| Compound | Symmetry | Case | Method | Remark | Result |
|---|---|---|---|---|---|
| copper indium oxide | C2 | fixed CuGaO2 cell | WC | - | density of states within about 0.2 eV of the Fermi level 0.168 states/eV per atom |
| Hf2CrMn3 | R-3m | -1.2% biaxial strain in the (10-10) plane | PBEsol | - | density of states within about 0.2 eV of the Fermi level 0.954 states/eV per atom; spin polarisation near the Fermi level 31.40 %; largest spin moment on one atom 0.979 μB; mean in-plane stress, positive in tension -3.955 GPa |
| SrZn5 | F-43m | fixed SrAg5 cell | LDA | - | density of states within about 0.2 eV of the Fermi level 0.386 states/eV per atom |
| V2CrS4Se2 | P3m1 | - | vdW-DF-C09 | - | density of states within about 0.2 eV of the Fermi level 0.473 states/eV per atom; spin polarisation near the Fermi level -28.96 %; largest spin moment on one atom 0.690 μB |
| MgAu5Zn2 | I4/mmm | - | WC | - | density of states within about 0.2 eV of the Fermi level 0.231 states/eV per atom |
| Rh7Zn | Fm-3m | - | PBEsol | - | density of states within about 0.2 eV of the Fermi level 0.989 states/eV per atom; shear modulus (Hill average) 143.5 GPa; Young's modulus (Hill average) 365.9 GPa; elastic constant C11 400.0 GPa; elastic constant C12 205.8 GPa; elastic constant C44 186.5 GPa |
| gold | - | +2.4% [110] uniaxial strain, lateral dimensions fixed | r²SCAN+D3(BJ) | - | density of states within about 0.2 eV of the Fermi level 0.271 states/eV per atom; mean Fermi velocity 14.23 10⁵ m/s |
| beta-dimolybdenum nitride | - | +1.6% uniaxial deformation along [110] | r2SCAN | - | density of states within about 0.2 eV of the Fermi level 0.665 states/eV per atom; energy relative to the unstrained cell 3.689 meV/atom; uniaxial stress, positive in tension 6.233 GPa |
| Co4Al3Ge | P4/mmm | at 10 gigapascals | AM05 | - | density of states within about 0.2 eV of the Fermi level 0.572 states/eV per atom; spin polarisation near the Fermi level 18.08 %; largest spin moment on one atom 0.443 μB |
| CuTi4Al5 | P4/mmm | strained +2.25% in shear between [001] and [110] | r²SCAN+D3(BJ)-ATM | - | density of states within about 0.2 eV of the Fermi level 0.649 states/eV per atom; energy relative to the unstrained cell 3.098 meV/atom; shear stress 2.891 GPa |
| Ga5N4P | I-4m2 | - | WC | - | density of states within about 0.2 eV of the Fermi level 0.045 states/eV per atom |
| Ba3Cu | Cmmm | - | r2SCAN | - | density of states within about 0.2 eV of the Fermi level 1.352 states/eV per atom; mean Fermi velocity 2.189 10⁵ m/s |
| In3Te2 | R-3m | at 1 gigapascals | LDA | - | density of states within about 0.2 eV of the Fermi level 0.344 states/eV per atom |
| Hf2ScN | P63/mmc | biaxially strained by +3% in the (10-10) plane, cell otherwise fixed | r2SCAN | - | density of states within about 0.2 eV of the Fermi level 0.913 states/eV per atom; mean in-plane stress, positive in tension 8.146 GPa |
| Pt7Sn | Fm-3m | - | OFR2 | - | density of states within about 0.2 eV of the Fermi level 1.104 states/eV per atom |
| HfRhNiZn | I-4m2 | - | r2SCAN | - | density of states within about 0.2 eV of the Fermi level 0.321 states/eV per atom; mean Fermi velocity 6.127 10⁵ m/s |
| Pd3Al | Pm-3m | on the lattice of Pd3Sn | LAK | - | density of states within about 0.2 eV of the Fermi level 0.814 states/eV per atom; mean Fermi velocity 3.427 10⁵ m/s |
| L12 TiCo3 | Pm-3m | +3% biaxial strain in the (110) plane, other dimensions held | PBEsol | doubtful | density of states within about 0.2 eV of the Fermi level 1.159 states/eV per atom |
| Sn6CuTe2 | P-62m | - | LDA | - | density of states within about 0.2 eV of the Fermi level 0.504 states/eV per atom |
| U2Rh2In | P4/mbm | - | r2SCAN | - | density of states within about 0.2 eV of the Fermi level 1.256 states/eV per atom; spin polarisation near the Fermi level 50.82 %; largest spin moment on one atom 1.968 μB |
| Ca4CdSn2 | R-3m | at 2 gigapascals | OFR2 | - | density of states within about 0.2 eV of the Fermi level 0.189 states/eV per atom |
| Hf2B3C | Imm2 | -3% uniaxial deformation along [010] | PBEsol | - | density of states within about 0.2 eV of the Fermi level 0.277 states/eV per atom; energy relative to the unstrained cell 8.081 meV/atom; uniaxial stress, positive in tension -9.224 GPa |
| Ti2Ta2Nb2C3 | C2/m | - | optB88-vdW | - | density of states within about 0.2 eV of the Fermi level 0.591 states/eV per atom |
| Ni2Cu2Al3 | I4mm | under biaxial strain of +2.4% in the (001) plane | r2SCAN | - | density of states within about 0.2 eV of the Fermi level 0.324 states/eV per atom; energy relative to the unstrained cell 5.561 meV/atom; mean in-plane stress, positive in tension 3.509 GPa |